Calculated properties

[DFT (PBE)] HfO2 [P42/nmc], (100) surface, 5.3 Å film: electron affinity = 2.09 eV [measured: HfO2 (phase not stated): electron affinity = 2.7 eV]
[DFT (PBEsol)] B2 VFe, (110) face, t_film = 8.0 Å: N(E) within ~0.2 eV of EF = 1.063 states/eV per atom, spin polarisation of the electronic states near the Fermi level = 26.92 %, maximum local spin moment = 0.490 Bohr magnetons
[DFT (PBEsol)] Sr2ZrTiO6 [I4/m, #87], F dopant on an O site (4-fold site), 16.7% F-doped (remark: doubtful: the moment doesn't fit the electron count, so bands are partly filled on this k-mesh): net magnetic moment of the simulation cell (spin only) = 0.691 Bohr magnetons, maximum local spin moment = 0.347 Bohr magnetons
[LAK] InAl3C3 [P-6m2, #187], neutral C vacancy (4-fold site), 28-atom cell, μi = μi(pure element) (remark: doubtful: it includes the strain energy of another functional's geometry): defect formation energy = -0.94 eV